Simulation summary

PET-OMat-S (machine-learned potential) run on Ni3Ag2Ga (space group Cmmm) finished: formation energy = 0.0 eV/atom
r2SCAN run on Co2Ni3Si10 (space group Immm), +2.4% biaxial strain in the (001) plane (remark: doubtful) finished: total energy per atom referenced to zero strain = 15.26 meV/atom